InAlS2 (space group Pnma) by TASK -> calculated direct gap Eg,dir 2.088 eV
BCu₂Se₄Tl (space group #82) by GW (G₀W₀@r2SCAN) -> calculated direct gap Eg,dir 0.429 eV
Ga₄HgP₄Se (space group #160), (0001) in-plane biaxial strain of +1.5%, no out-of-plane cell relaxation by PBEsol -> calculated direct gap Eg,dir 0.639 eV
AlGaPbTe₄ (space group #125) by HSE06 -> calculated direct gap Eg,dir 1.130 eV
Rb2CaMgF6 (space group Fm-3m), at 4.5 GPa by HISS -> calculated direct gap Eg,dir 10.82 eV
Ge₃Si₁₁ (space group #119) by GW (G₀W₀@r2SCAN) -> calculated direct gap Eg,dir 1.068 eV
Br₂CdClRb (space group #11), biaxially strained by -0.75% in the (001) plane by HSE06 -> calculated direct gap Eg,dir 4.332 eV
Al₃As₅GaSc (space group #44) by B1WC -> calculated direct gap Eg,dir 1.954 eV
scheelite-type HfSiO4 (space group I41/a) by LMBJ -> calculated direct gap Eg,dir 6.872 eV
Mg2Cd5STe6 (space group R3m), -1.2% biaxial strain in the (0001) plane by B3LYP+SOC -> calculated direct gap Eg,dir 1.097 eV, ΔE vs. the undeformed cell 2.194 meV/atom, mean in-plane stress (negative in compression) -0.855 GPa
ordered Cs₀.₅Rb₀.₅Te (space group #26), biaxially strained by -1% in the (001) plane by DD-r2SCANH -> calculated direct gap Eg,dir 2.401 eV
Li2LaLuTe4 (space group P2/m) by mTASK -> calculated direct gap Eg,dir 2.292 eV
BeCd₄Te₆Zn (space group #8) by HSE06 -> calculated direct gap Eg,dir 1.965 eV, hole effective mass (harmonic mean over directions) 0.289 m0, G_VRH 18.71 GPa, polycrystalline Young's modulus (Hill) 49.08 GPa, ν (Hill average) 0.312, polycrystalline longitudinal sound velocity 3.484 km s⁻¹
Li2PbSSe2 (space group Cmc21) by optB88-vdW -> calculated direct gap Eg,dir 0.832 eV
Pb₃SeSnTe₃ (space group #123), biaxially strained by +2% in the (001) plane by HISS+SOC -> calculated direct gap Eg,dir 0.380 eV, ΔE vs. the undeformed cell 9.954 meV/atom, mean in-plane stress (negative in compression) 2.307 GPa
strontium thioaluminate (SrAl₂S₄) (space group #66), keeping the SrAl₂Se₄ lattice by HSE06 -> calculated direct gap Eg,dir 4.436 eV
ordered Sc₀.₂₅Ga₀.₅Al₀.₂₅N (space group #156), biaxially strained by -3% in the (0001) plane by PBEsol -> calculated direct gap Eg,dir 2.607 eV
AlBN₂ (space group #115), at 10 gigapascals by HSE06 -> calculated direct gap Eg,dir 4.481 eV
ordered ZnGe₀.₅Si₀.₅N₂ (space group #121) by HSE06 -> calculated direct gap Eg,dir 3.301 eV
Sc2InAlN4 (space group Pm) by r²SCAN -> calculated direct gap Eg,dir 2.499 eV
rhombohedral cadmium metastannate, +1.5% strain along [11-20], no Poisson relaxation by DD-r2SCANH -> calculated direct gap Eg,dir 3.684 eV [expt.: unstrained CdSnO3 (ilmenite, R-3): band gap 3.07 eV]
BiCsS₂ (space group #166) by DD-RSH-CAM -> calculated direct gap Eg,dir 2.560 eV [expt.: BiCsS2 (β, CsSbS2 type, P21/c): band gap 1.43 eV]
Sr2AuAs (space group R3m) by HSE06 -> calculated direct gap Eg,dir 0.931 eV, hole effective mass (harmonic mean over directions) 1.232 m0
Hg2Cd4SeTe5 (space group P3m1) by revPBE0 -> calculated direct gap Eg,dir 1.379 eV